near-interface V_As at the cation-terminated In0.5Ga0.5As(001)/Al2O3 interface, interface 1 (cation-terminated upper (001) face of In0.5Ga0.5As under Al2O3), 2.0 Å into In0.5Ga0.5As; HISS (remark: one site in one model; shallow levels aren't counted; includes a wider rearrangement of the stack); stable charge with the Fermi level at the VBM of In0.5Ga0.5As 1 e; stable charge with the Fermi level at the CBM of In0.5Ga0.5As -1 e